We ran GAM on In6O (space group R-3m) (remark: doubtful: it includes the strain energy of another functional's geometry) and found that its ΔE_f is 0.0 eV/atom.